Computed values

[r2SCAN+rVV10] FeC6N2H4Br2 (Pmc21): ρ_calc = 2.48 g cm⁻³
[r2SCAN+rVV10] orthorhombic SnAu₂CaSe₄ (#23) (remark: elastically unstable): ρ_calc = 6.65 g cm⁻³
[DFT-r2SCAN] Bi3GaO6 (Cmc21): ρ_calc = 8.56 g cm⁻³
[DFT-r2SCAN] monoclinic VMnS₃ (#11) (remark: elastically unstable): ρ_calc = 3.82 g cm⁻³